Rb<sub>3</sub>NpSe<sub>4</sub> (P2/c) / r2SCAN+rVV10 / density of states effective mass for electrons 4.3 m0 / effective density of states in the conduction band at 300 K 2.2e+20 cm⁻³ / energy separation to the next conduction band of the same spin 0.07 eV / hole effective mass 5.2 m0 / effective hole mass for density of states calculations 8.6 m0 / effective valence band density of states (300 K) 6.4e+20 cm⁻³